When an O vacancy with added H near the interface of SiO2 on Si(001) (model 2) (0.8 Å into the Si from interface 1) is calculated with HISS (remark: one site in one model; shallow levels aren't counted; the passivant doesn't stay bonded at the defect; includes a wider rearrangement of the stack), the q(E_F = E_VBM), Si is 1 e and the charge state of lowest formation energy at the Si conduction band minimum is -1 e.